Calculated properties

Formula, Space group, System, Method, Remark, Result
alpha′-Ag3In, Pm-3m, "(311) slab, film 3.7 angstroms in thickness", PBEsol, -, work function φ 4.24 eV
AgFeS2O8, C2/m, -, PBEsol, not the ground state, max. atomic spin moment ms 3.890 Bohr magnetons
RhNi4Al5, P4/mmm, -, PBEsol, -, electronic DOS in a window of about ±0.2 eV centered on the Fermi energy 0.385 states/eV per atom; G_Hill 82.39 GPa; VRH Young's modulus 214.5 GPa; elastic stiffness c11 242.3 GPa; elastic stiffness c12 147.5 GPa; elastic stiffness c13 152.2 GPa
Ag4Cu, I4/m, -, PBEsol, -, ΔEf 0.06 eV/atom